Mg₂BaS₃ (Immm), neutral Ba monovacancy (V_{Ba}), cell size N_atoms = 30 by LDA -> largest local magnetic moment (spin contribution) 0.000 Bohr magnetons
PdPtSc₂ (P4/mmm) by PBEsol -> density of states within about 0.4 eV of the Fermi energy 0.669 states/eV per atom
TiInK₂Cl₆ (R3̄) by PBEsol -> net magnetic moment μ 0.10 μ_B/atom
Ti₄La₃O₁₂ (Amm2), neutral Ti antisite on the La site (Ti_{La}) (site 2 of 3), 38-atom supercell, referenced to the pure elements by HSE06 (remark: doubtful: it includes the strain energy of another functional's geometry) -> E_form 4.04 eV
HgCdGeSe₄ (I4̄) by r2SCAN -> lattice parameter a 5.752 Å, c 11.50 Å
Nb₂MnS₆, isolated sheet by MS0 -> density of states within about 0.4 eV of the Fermi energy 0.237 states/eV per atom, spin polarization near the Fermi level -35.93 %, largest local magnetic moment (spin contribution) 3.030 Bohr magnetons
(010)-oriented Zn₃Ca₂Ge surface (Pmc2₁), t_film = 7.7 Å by PBEsol (remark: doubtful) -> density of states within about 0.2 eV of the Fermi energy 0.582 states/eV per atom
VNbTi₄Si₄ (P4/m) by revTPSS -> density of states within about 0.4 eV of the Fermi energy 0.564 states/eV per atom